DFT results

crystal, symmetry, functional, work function φ [eV]
(121) Ba₅SiI₄ surface, I4/m, r²SCAN, 2.37
(112̄2) LuBeGe surface, P6̄m2, r2SCAN+rVV10, 3.98